DFT results

Crystal; Space group; System; Theory; Remark; Result; experimental value
trigonal In1 Si1 Te3; P-31m; -; r2SCAN with independent particles and HSE06's gap, where absorption reaches 1 per μm; by direct transitions alone, 0.71 eV above the indirect gap; optical absorption edge taken at α = 1 μm⁻¹ 1.50 eV; -
trigonal Re1 Ti2; P-3m1; (10-10) slab; r2SCAN; -; surface energy per unit area 2.6 J/m^2; -
tetragonal niobium tetratelluride; P4/mcc; -; r2SCAN+rVV10; -; reflectance difference between polarizations at 555 nm 20 points; -
orthorhombic La5 O2 Zn2; Ima2; -; r2SCAN+rVV10; -; "G-modulus 18 GPa; elastic modulus 49 GPa"; -
kesterite Cu2BeSnS4; -; temperature: 300; r2SCAN; -; "r2SCAN BTE lattice thermal conductivity along c at 300 K 6.69 W/(m K); relative increase in r²SCAN κ_lat at T = 300 K on removing phonon-isotope scattering 1.11 %"; -
orthorhombic O4 Ti2 V1; Fdd2; double counting: following, kelvin: 600, wavelength: 365; r2SCAN+DMFT at 600 K with a U on the anions; as a metal, which may be false; "energy gap of the paramagnetic phase in the DMFT optical-response calculation 0.0 eV; reflectance at a wavelength of 365 nm from dynamical mean-field theory 6 %; solar absorptivity of the planar metal surface from dynamical mean-field theory 63 %; daylight transmittance of a 10 nm film of the metal from dynamical mean-field theory 77 %"; -
Ho3S4; Cmmm; (201) surface; r2SCAN; -; electron work function 3.1 eV; -
tetragonal As4 Ga2 Mg1 Sn1; I-42m; -; r2SCAN+rVV10; -; "BTE-calculated LTC along the a axis at 300 K using r2SCAN 16.33 W/(m K); b-axis κl at T = 300 K obtained by solving the BTE with the r²SCAN functional 16.33 W/(m K); r2SCAN BTE lattice thermal conductivity along c at 300 K 15.33 W/(m K); phonon mean free path at which the normalized cumulative κL reaches 0.5 (BTE with r2SCAN, T = 300 K) 236.2 nm; mean κ_lat at 300 K with no phonon–isotope scattering (r2SCAN phonon BTE) 16.32 W/(m K); r2SCAN BTE 4ph share of heat-carrying phonon scattering at T = 300 K 10.3 %"; -
AcP; Fm-3m; -; r2SCAN; -; heat of formation -1.8 eV per atom; -
orthorhombic tribasic sodium phosphate; Pmn21; -; r2SCAN; -; heat of formation -2.4 eV per atom; Na3PO4 (tetragonal, P-421c): formation enthalpy = -2.484 eV/atom (298 K)
tetragonal Ca1 Mg2 N4 U1; I4/mmm; (100) slab; r2SCAN; -; ionization potential (IP) 3.1 eV; -
orthorhombic Al4 As2 O9; Pbam; -; r2SCAN; -; "density ρ 3.95 g cm⁻³; ΔE vs. competing phases -3 meV atom⁻¹; E_coh 5.68 eV per atom"; -
trigonal C2 In2 Nb1 Ti3; P3m1; (10-10) slab; PBEsol; -; surface energy per unit area 2.0 J/m^2; -
GaTa4Te4Se4; F-43m; -; r2SCAN, for the best-conducting or the mean polarisation; -; lowest plasmon energy (best-conducting or mean polarization) 0.36 eV; -
orthorhombic Ni1 Pd1 Si2; Pmc21; -; r2SCAN, harmonic; -; "phonon cutoff frequency from r2SCAN 409 cm^-1; lowest cell-doubling phonon frequency (r2SCAN, negative if imaginary) 81 cm^-1; ratio of upper to lower edge energy of the lowest-energy phonon gap with the r2SCAN meta-GGA (taken as 1 if gapless) 1.06; r2SCAN harmonic volumetric specific heat at 298 K 2.767 MJ/(m³·K)"; -
K2MnF6; P63mc; -; HSE06; the magnetic order is undecided; "max. atomic moment 2.52 μ_B; Js 0.26 T; lowest energy among non-FM spin configurations, referenced to FM 0.0 meV per magnetic atom"; -